First-principles data

At the DD-PBE0 level, V_O in a-InGaZnO4 (cooling rate 270 K/ps) (number of atoms: 168, sample index: 6, Fermi level: CBM, reference: ½O2) (remark: a learned potential made the glass; not checked against measurements) shows a formation energy at the most stable site (charge +2) of 2.79 eV and a formation energy at the most stable site (charge 0) of 2.36 eV.